First-principles data

crystal	symmetry	functional	states at the Fermi level [per eV per atom]
Nb6VW	No. 38	r2SCAN meta-GGA	0.97